r2SCAN meta-GGA predicts that CaNiZn (Pnma) has an average Bader volume of Ca of 13.8 Å³, an average Bader volume of Ni of 21.0 Å³ and an average Bader volume of Zn of 19.7 Å³. r²SCAN+U predicts that Cs1 O16 P5 V2 (Pc) has an average Bader volume of Cs of 37.7 Å³, an average Bader volume of V of 8.0 Å³, an average Bader volume of P of 2.8 Å³ and an average Bader volume of O of 16.1 Å³. r²SCAN+U predicts that CsK2Mo3F12 (R-3m) has an average Bader volume of Cs of 32.0 Å³, an average Bader volume of K of 22.8 Å³, an average Bader volume of Mo of 12.9 Å³ and an average Bader volume of F of 16.6 Å³. r2SCAN meta-GGA gives Ir6 Ni2 Ru3 (P-1) an average Bader volume of Ni of 10.2 Å³, an average Bader volume of Ru of 12.8 Å³ and an average Bader volume of Ir of 14.8 Å³.